First-principles data

HISS gives a Bi atom occupying a Mg lattice site in monoclinic MgAu₂F₈ (No. 14) (1 in 4) (remark: doubtful) a computed largest eigenvalue gap in the neighborhood of the Fermi level of 3.599 eV.
LDA predicts that the (010) monoclinic Y₅TiN₆ surface (No. 12) (15.1 Å film) has a DOS within ~0.2 eV of E_F of 0.242 states/eV per atom.